First-principles data

## Si2ON2 [Cmc21], interstitial As
HSE06 results
remark: a lower state may be missing; the host's gap may be too narrow; this method missed its lab check
transition level above valence band (+3/+2): 0.40 eV
transition level below conduction band (+3/+2): 6.20 eV
transition level above valence band (+2/+1): 1.66 eV
transition level below conduction band (+2/+1): 4.93 eV
transition level above valence band (+1/0): 3.34 eV
transition level below conduction band (+1/0): 3.26 eV

## β-trisilicon tetranitride, Pt at an interstitial site
HSE06 results
remark: a lower state may be missing; spin-orbit coupling matters here, and is left out; less sure for a partly filled d or f shell; the host's gap may be too narrow; this method missed its lab check
transition level above valence band (+2/+1): 0.90 eV
transition level below conduction band (+2/+1): 4.87 eV
transition level above valence band (+1/0): 1.85 eV
transition level below conduction band (+1/0): 3.92 eV
transition level above valence band (0/-2): 4.12 eV
transition level below conduction band (0/-2): 1.64 eV

## wurtzite aluminium nitride, vacancy–Mg complex (V_Al–Mg_Al), lowest-energy structure taken separately for each charge
DD-r2SCAN results
remark: the spin is unsure; the pair may not be bound; its two charges lie on unlike sites or axes; not checked against measurements
transition level above valence band (-1/-2): 2.86 eV
pressure coefficient of the transition level's height above the valence band (-1/-2): 2 meV/GPa
pressure coefficient of the transition level's depth below the conduction band (-1/-2): 42 meV/GPa

## o-hafnium dioxide [No. 29], Hf vacancy, M_tot = 0 μ_B at q = -2, M_tot = 1 μ_B at q = -3, metastable state at q = -3
DD-r2SCAN results
remark: one charge is never the lowest (negative U)
transition level above valence band (-2/-3): 2.31 eV
transition level below conduction band (-2/-3): 4.56 eV

## ferroelectric LN, Hf-on-Li substitution
HSE06 results
remark: spin-orbit coupling matters here, and is left out; less sure for a partly filled d or f shell; the host's gap is unsure
transition level above valence band (+3/+2): 4.32 eV
transition level below conduction band (+3/+2): 0.91 eV

## α-quartz SiO2 [P3221], Al on Si's site, net spin 1 μB at charge 0 and 0 μB at charge -1
HSE06 results
transition level above valence band (0/-1): 1.32 eV
transition level below conduction band (0/-1): 6.50 eV

## ordered Ge0.25Si0.75 [No. 115], Pt-on-Si substitution, ordered alloy, 1c site with 4 Si nearest neighbors at an average distance of 2.36 Å
r2SCAN with HSE06 band edges results
remark: spin-orbit coupling matters here, and is left out; less sure for a partly filled d or f shell; a charge may not be stable; this method missed its lab check
transition level above valence band (+2/+1): 0.03 eV
transition level below conduction band (+2/+1): 0.89 eV

## bixbyite indium sesquioxide [No. 206], Mo-on-In substitution, lowest-energy structure taken separately for each charge
HSE06 results
remark: not checked against measurements
transition level above valence band (+3/+2): 1.59 eV

## diamond-cubic germanium, Br at a substitutional site
DD-RSH-CAM results
remark: an unsure finite-size correction; spin-orbit coupling matters here, and is left out; a charge may not be stable; this method missed its lab check
transition level above valence band (+1/0): 0.38 eV
transition level below conduction band (+1/0): 0.34 eV

## 3C-carborundum, Ni-on-Si substitution, spin magnetic moments of 1 and 2 μB in charge states +1 and 0, respectively
r2SCAN results
remark: this method missed its lab check
transition level above valence band (+1/0): 0.41 eV
transition level below conduction band (+1/0): 1.31 eV

## ferroelectric orthorhombic zirconium oxide, As at an interstitial site
r2SCAN with HSE06 band edges results
remark: a lower state may be missing; the guest may have taken a host atom's site; the host's gap may be too narrow
transition level above valence band (+1/-3): 3.56 eV
transition level below conduction band (+1/-3): 1.94 eV

## free-standing single layer of 1T-SnSe2 with one Se atom missing
r2SCAN+rVV10+SOC results
remark: a carrier spreads over the cell; such values missed their lab check
transition level above valence band (+2/+1): 0.16 eV
transition level below conduction band (+2/+1): 0.92 eV
transition level relative to the vacuum level (+2/+1): -6.14 eV
transition level above valence band (+1/0): 0.59 eV
transition level below conduction band (+1/0): 0.48 eV
transition level relative to the vacuum level (+1/0): -5.70 eV

## GeAsSe [Pnna], N on Se's site
HSE06 results
remark: not checked against measurements
transition level above valence band (+1/0): 0.57 eV
transition level below conduction band (+1/0): 1.74 eV
transition level above valence band (0/-1): 0.82 eV
transition level below conduction band (0/-1): 1.49 eV

## diamond cubic elemental silicon [No. 227], vanadium at a substitutional site, spin magnetic moments of 1 and 2 μB in charge states 0 and -1, respectively
DD-r2SCAN results
remark: the spin is unsure
transition level above valence band (0/-1): 0.22 eV
transition level below conduction band (0/-1): 0.93 eV

## Ta substituting for W in an isolated 2H-WSe2 monolayer biaxially stretched by 2%
r2SCAN+rVV10 results
remark: depends on the cell's size; such values missed their lab check
transition level above valence band (+1/0): -0.25 eV
transition level below conduction band (+1/0): 1.70 eV
transition level relative to the vacuum level (+1/0): -5.68 eV

## beta-gallia, C at an interstitial site, M_tot = 0 μ_B at q = 0, M_tot = 1 μ_B at q = -1, metastable state at q = 0
HISS results
remark: this method missed its lab check
transition level above valence band (0/-1): 4.42 eV
transition level below conduction band (0/-1): 0.97 eV

## α-antimony tritelluride, Ti at an interstitial site
r2SCAN+rVV10 with HSE06 band edges results
remark: an unsure finite-size correction; a lower state may be missing; spin-orbit coupling matters here, and is left out; less sure for a partly filled d or f shell; a charge may not be stable; this method missed its lab check
transition level above valence band (+3/+2): 0.10 eV
transition level below conduction band (+3/+2): 0.33 eV

## rhombohedral yttrium oxide fluoride [No. 166], B at an interstitial site
G₀W₀@r2SCAN + r2SCAN relaxation energies results
remark: a lower state may be missing; the host's gap may be too narrow; not converged with the cell's size; not checked against measurements
transition level above valence band (+1/0): 5.17 eV
transition level above valence band (-2/-3): 6.31 eV

## ordered Sc0.125Al0.875N [No. 8], O at an interstitial site, ordered phase of the alloy
HSE06 results
remark: a lower state may be missing; a charge may not be stable; the carriers may be the host's own; the host's gap may be too narrow; this method missed its lab check
transition level above valence band (+2/+1): 0.00 eV
transition level below conduction band (+2/+1): 5.37 eV

## ordered Hf0.5Zr0.5O2 [No. 7], H–vacancy complex (H_i–V_O), alloy with ordered site occupancies, energetically preferred defect structure taken separately for each charge
r2SCAN results
remark: one charge would lose its carrier to a band; not checked against measurements
transition level above valence band (-2/-3): 4.63 eV
pressure coefficient of the transition level's height above the valence band (-2/-3): 13 meV/GPa
pressure coefficient of the transition level's depth below the conduction band (-2/-3): 0 meV/GPa

## Cu substitutional at the S site of freestanding single-layer 2H-WS2
HSE06 results
remark: such values missed their lab check
transition level above valence band (+1/0): 0.82 eV
transition level below conduction band (+1/0): 1.54 eV
transition level relative to the vacuum level (+1/0): -5.30 eV
transition level above valence band (0/-1): 1.90 eV
transition level below conduction band (0/-1): 0.46 eV
transition level relative to the vacuum level (0/-1): -4.21 eV

## α-aluminum trifluoride [No. 167], S-on-F substitution
DD-RSH-CAM results
remark: an unsure finite-size correction; the carriers may be the host's own; a charge may not be stable; the host's gap may be too wide; this method missed its lab check
transition level above valence band (+5/+4): 4.41 eV
transition level below conduction band (+5/+4): 11.10 eV

## paratellurite (tellurium(IV) oxide), Cr-on-Te substitution
r2SCAN with HSE06 band edges results
remark: less sure for a partly filled d or f shell; the host's gap may be too narrow; this method missed its lab check
transition level above valence band (-1/-2): 3.26 eV
transition level below conduction band (-1/-2): 0.90 eV

## V replacing Mo in isolated single-layer 2H-MoSe2
r2SCAN+rVV10+SOC results
remark: such values missed their lab check
transition level above valence band (+1/0): -0.30 eV
transition level below conduction band (+1/0): 1.76 eV
transition level relative to the vacuum level (+1/0): -5.78 eV
transition level above valence band (0/-1): 0.43 eV
transition level below conduction band (0/-1): 1.04 eV
transition level relative to the vacuum level (0/-1): -5.05 eV

## hafnium orthosilicate [No. 141], O vacancy, spin magnetic moments of 0 and 1 μB in charge states +2 and +1, respectively
DD-r2SCAN results
remark: one charge is never the lowest (negative U)
transition level above valence band (+2/+1): 4.32 eV
transition level below conduction band (+2/+1): 4.26 eV

## Al7BN8 [No. 8], Zn-on-B substitution, ordered phase of the alloy
DD-RSH-CAM results
remark: a charge may not be stable; a lower state may be missing; the carriers may be the host's own; this method missed its lab check
transition level above valence band (-1/-3): 5.66 eV
transition level below conduction band (-1/-3): 0.26 eV

## hexagonal boron nitride, Ti-on-B substitution
G₀W₀@r2SCAN + r2SCAN+rVV10 relaxation energies results
remark: less sure for a partly filled d or f shell; the host's gap may be too narrow; not converged with the cell's size; not checked against measurements
transition level above valence band (+1/0): 3.51 eV

## 2H-molybdenum(IV) sulfide, Sn-on-S substitution
DD-RSH-CAM results
transition level above valence band (0/-1): 0.65 eV
transition level below conduction band (0/-1): 0.82 eV
transition level above valence band (-1/-2): 1.02 eV
transition level below conduction band (-1/-2): 0.45 eV

## tetragonal barium titanium oxide [No. 99], Si at an interstitial site
r2SCAN with HSE06 band edges + a hydrogenic model with r2SCAN's band mass results
remark: the perfect host is probably unstable at 0 K; a lower state may be missing; the host's gap is unsure
transition level above valence band (+1/0): 3.31 eV
transition level below conduction band (+1/0): 0.00 eV

## O interstitial in 4:1:1 (In:Ga:Zn) amorphous In-Ga-Zn oxide, at a site where it rests at charge 0 as a peroxide ion, with O bonded to Zn at 2.08 Å, In at 2.16 Å, and O bonded to In at 2.18 Å, In at 2.31 Å, Zn at 2.36 Å
HSE06 results
remark: a learned potential made the glass; not checked against measurements, and a related check on crystals missed; one site in one model
transition level above valence band (0/-2): 1.73 eV

## InAl7N8 [Cm], As on In's site, an ordered alloy
DD-RSH-CAM results
transition level above valence band (+2/0): 3.85 eV
transition level below conduction band (+2/0): 1.38 eV

## wurtzite gallium(III) nitride [No. 186], H–H complex (H_i–H_i), lowest-energy structure taken separately for each charge
HSE06 results
remark: the pair may not be bound; not checked against measurements
transition level above valence band (+2/0): 1.83 eV
pressure coefficient of the transition level's height above the valence band (+2/0): -23 meV/GPa
pressure coefficient of the transition level's depth below the conduction band (+2/0): 62 meV/GPa